Calculated properties

[BEEF-vdW] Al4GaInP6 (No. 156), neutral V_{P} center (site 4 of 6), 48-atom supercell (remark: doubtful: the moment doesn't fit the electron count, so bands are partly filled on this k-mesh): net spin moment of the cell = 0.778 μB, largest spin moment on one atom = 0.047 μB
[BEEF-vdW] Al6InSb7 (No. 160), neutral V_{Sb} center (site 6 of 7), 42-atom supercell (remark: doubtful): net spin moment of the cell = 0.109 μB, largest spin moment on one atom = 0.010 μB